Computed values

crystal, symmetry, system, functional, remark, result
ordered Sr₀.₅Ca₀.₅Te₂, P4/nbm, -0.8% uniaxial strain along [110], PBEsol, -, strain energy Es 0.526 meV atom⁻¹; stress along the uniaxial loading direction (positive for tension) -0.697 GPa
Pt10CuNi, P2/m, -, PET-OMat-S (machine-learned potential), without LO-TO splitting, highest phonon wavenumber at q = 0 (without LO–TO splitting) 196 cm-1
LaCa₃NP₂, Immm, -, TASK, -, calculated smallest valence-to-conduction band gap at the same k-point 1.476 eV
PtNbHfS₆, P3m1, -1.5% biaxial strain in the (0001) plane, r²SCAN+D3(BJ), -, a 3.461 Å; lattice parameter c 17.14 Å; density 6.154 g cm⁻³; nearest-neighbor distance averaged over all atoms 2.453 Å; minimum distance from Nb to its nearest neighbors 2.489 Å; distance from Nb to its farthest first-shell neighbor 2.490 Å
La₂C₂As₄ClF, Pm, -, vdW-DF-C09, doubtful: it includes the strain energy of another functional's geometry, E_f -0.61 eV atom⁻¹
Ru7Co, Fm-3m, "+1.6% biaxial strain in the (001) plane, other dimensions held", r2SCAN, -, N(E) within ~0.2 eV of EF 1.074 states/eV per atom; strain energy Es 15.03 meV atom⁻¹; mean in-plane stress (negative in compression) 10.90 GPa
TiPtGe, P21/m, on the lattice of VPtGe, PBEsol, -, elastic Debye temperature θD 347.5 K
Ni₄Ta, I4/m, -, r2SCAN, -, N(E) within ~0.2 eV of EF 1.147 states/eV per atom
H-type La₂Si₂O₇, -, +0.8% uniaxial strain along [010], HSE06, -, calculated E_gap 6.83 eV
Mn₄WTi₅, P4/mmm, -, LDA, doubtful: it includes the strain energy of another functional's geometry, E_f -0.19 eV atom⁻¹
Sn₃Pb₃Se₂Te₄, C2/m, -, PET-MAD-S 1.6 (machine-learned potential), -, bulk modulus 33 GPa
BiScNa₂Se₂S₂, P2/m, -, PBEsol, -, mean atomic volume 23.1 Å³/atom